First-principles data

tetragonal NbCo3Ge2 (No. 123) / DFT (PBEsol) / mean atomic volume 12.3 Å^3/atom
tetragonal Fr2AsOF5 (No. 107), -2.4% strain applied along the [110] axis / DFT (r2SCAN) / mean atomic volume 21.7 Å^3/atom